Simulation summary

Crystal, Space group, Theory, Remark, Energy relative to the P-3m1 phase [meV per atom]
rock-salt MgTe, -, RPA@r2SCAN, -, -24.13
NiO2 (nickel oxide), "Fm-3m, no. 225", DFT (r2SCAN), doubtful: it includes the strain energy of another functional's geometry, 520.0